Na2S2O3 (P21/c) was studied in DFT-HSE06, where its electronic part of the relative permittivity (εel) equals 2.54, its refractive index n equals 1.59, its optical anisotropy Δn equals 0.069, its sub-gap reflectivity R equals 0.053 and its electronic polarisability equals 8.83 Å³ per formula unit.
Cs₂LiAsO₄ (No. 36) (at 300 K) was studied in DFT-r2SCAN, where its κ_lat (a axis) equals 1.4 W/(m·K), its lattice contribution to the b-axis thermal conductivity equals 0.66 W/(m·K) and its κ_lat (c axis) equals 0.93 W/(m·K).
CaEr₂S₄ (No. 62) was studied in DFT-r2SCAN, where its εs equals 14.8.
Within DFT-r2SCAN, Sr₅Cu₂O₈ (No. 139) is found to have a Sr-projected mean phonon frequency of 142 1/cm, a Cu-projected mean phonon frequency of 269 1/cm and an O-projected mean phonon frequency of 380 1/cm.
monazite-type YPO₄ (at 600 K) was studied in DFT-r2SCAN, where its cutoff frequency for 50% of the phonon heat transport in 100 nm grains equals 85 1/cm and its cutoff frequency for 90% of the phonon heat transport in 100 nm grains equals 558 1/cm.
Within DFT-HSE06, p-type conduction in zircon-type TbAsO₄ is found to have a S at carrier concentration 1e+18 cm⁻³ and T = 900 K of 874 μV K⁻¹, a S at carrier concentration 1e+19 cm⁻³ and T = 900 K of 676 μV K⁻¹, a S at carrier concentration 1e+20 cm⁻³ and T = 900 K of 478 μV K⁻¹ and a S at carrier concentration 1e+21 cm⁻³ and T = 900 K of 280 μV K⁻¹.
CaSnO₃ (No. 74) was studied in DFT-r2SCAN, where its Fröhlich polaron constant α of conduction electrons equals 2.40, its electron polaron binding energy equals 123 meV, its polaron effective mass m*p (electron) equals 0.62 m₀, its hole Fröhlich coupling constant equals 5.89 and its average energy of the polar longitudinal-optic modes equals 50 meV.
Within DFT-r2SCAN, rock-salt ZrC (Fm-3m) is found to have a ħω_p of 3.2 eV, a r.m.s. band velocity at the Fermi level of 0.63 ×10⁶ m/s, an Allen–Dynes logarithmically averaged phonon energy of 41 meV, an Allen–Dynes root-mean-square phonon frequency ω2 of 49 meV, an electron-phonon coupling constant λ times mean square phonon energy of 470 meV² and a phonon energy at which the cumulative electron-phonon coupling λ(ω) reaches half its total of 53 meV.
Within r2SCAN+rVV10, Ba₃LaInSe₆ (No. 167) (remark: without LO-TO splitting) is found to have a highest Γ-point phonon frequency of 183 1/cm.
Within DFT-r2SCAN, ZnTiNb2O8 (P2) (at 300 K) is found to have a median speed of the phonons responsible for heat conduction along the easiest heat-flow direction of 2.4 km/s and a median phonon lifetime (heat-carrying modes, κ_max direction) of 3.4 ps.
Ba₆Bi₃As (No. 14) was studied in r2SCAN+rVV10 (remark: has imaginary modes; without LO-TO splitting), where its highest Γ-point phonon frequency equals 148 1/cm.
Within PBEsol on HSE06 bands, p-type conduction in thortveitite (Sc₂Si₂O₇) (No. 12) (remark: At their thermal speed the carriers would travel less than 0.5 nm between collisions, so transport in bands, which the calculation assumes, doesn't hold) is found to have a m*_DOS (all valleys, 300 K) of 5.6 m₀, an effective DOS N_eff (T = 300 K) of 33 ×10¹⁹ per cm³, a modelled thermopower at 300 K for a carrier density of 1 × 10¹⁸ cm⁻³ of 650 μV K⁻¹, a modeled maximum power factor at 300 K of 3.3 μW/(cm K²), an electronic part of the relative permittivity (εel) of 3.10 and a static dielectric constant ε0 of 10.2.